Calculated properties

tetragonal Zr$_2$SiGeO$_8$ [I-4m2, #119]
functional: DFT-r2SCAN
formation enthalpy: -3.14 eV/atom